Compound & Functional & Remark & Point-defect segregation energy from bulk Al3Sc (negative if exothermic) [eV] \\
\hline
diffusion of the pair of substitutional Ag and a vacancy on Al sites along the Σ5 (310)[001] symmetric tilt grain boundary in L12 Al3Sc & RPBE & not checked against measurements & -1.26 \\